DFT results

[r2SCAN] ordered Hf0.5Zr0.5O2 in Cmmm, Ag incorporated on the Hf sublattice: minimum Ag–O interatomic distance in charge state -3 = 2.22 Å, Ag displacement from the ideal lattice site, charge state -3 = 0.03 Å
[DD-RSH-CAM] ferroelectric TaLiO3 in R3c, Ag incorporated on the Li sublattice: minimum Ag–O interatomic distance in charge state +1 = 2.12 Å, Ag displacement from the ideal lattice site, charge state +1 = 0.03 Å, minimum Ag–O interatomic distance in charge state 0 = 2.20 Å, Ag displacement from the ideal lattice site, charge state 0 = 0.46 Å
[HSE06] orthorhombic ordered Mg0.5Zn0.5O in Pmc2_1, Ag incorporated on the Zn sublattice, alloy with an ordered atomic arrangement: minimum Ag–O interatomic distance in charge state +1 = 2.09 Å, Ag displacement from the ideal lattice site, charge state +1 = 0.14 Å, minimum Ag–O interatomic distance in charge state 0 = 2.11 Å, Ag displacement from the ideal lattice site, charge state 0 = 0.11 Å, minimum Ag–O interatomic distance in charge state -1 = 2.27 Å, Ag displacement from the ideal lattice site, charge state -1 = 0.02 Å
[DD-RSH-CAM] bromellite (BeO), interstitial Ag: minimum Ag–O interatomic distance in charge state +3 = 1.81 Å, minimum Ag–O interatomic distance in charge state +2 = 1.90 Å, minimum Ag–O interatomic distance in charge state +1 = 1.99 Å